{"compound": "BeB2C2", "space_group": "Cc", "method": "r2SCAN", "mass density [g/cm3]": 2.31, "E_coh [eV per atom]": 6.42}